Simulation summary

* ZnSrF6 (P-1): r²SCAN and HSE06 wavenumber of the most intense infrared band 457 1/cm, absolute infrared intensity of the most intense band 302 km/mol, total IR intensity 1336 km/mol, highest infrared-active longitudinal optical mode frequency 508 1/cm